First-principles data

rocksalt lead selenide (No. 225)
functional: HSE06
n-type Fermi surface complexity factor Nv*K* from HSE06: 3
minimum eigenvalue of the electron effective mass tensor at the HSE06 level: 0.07 m_0
me* (HSE06, heaviest direction): 0.07 m_0
HSE06 minimum direct CB1–CB2 splitting near the CBM: 1.57 eV
assured Nv*K* for electrons (HSE06): 3
assured electron density-of-states effective mass (HSE06): 0.15 m_0

HfSnO4 (No. 113)
functional: r²SCAN
elastic shear modulus: 102 GPa
modulus of elasticity: 264 GPa

YMnCo4 (10-10) (No. 187)
functional: r²SCAN
surface formation energy: 1.86 J/m2

LaAlN2 (No. 15)
functional: HSE06
ε_inf: 5.92
wavenumber of the lowest optical phonon at the Γ point: 54 cm^-1
max. Gamma-point phonon frequency (incl. LO/TO splitting): 910 cm^-1

Mg2Hg2Te3I2 (No. 164)
functional: r2SCAN+rVV10
magnetization M: 0.00 Bohr magnetons per atom

copper(I) selenide (001) (No. 90)
functional: r2SCAN+rVV10
surface formation energy: 0.24 J/m2

BeB2O4 (No. 82)
functional: r²SCAN
D_calc: 3.25 g cm⁻³
cohesive energy: 6.58 eV per atom

MoSi2 (P6222)
functional: r2SCANh
calculated E_gap: 0.48 eV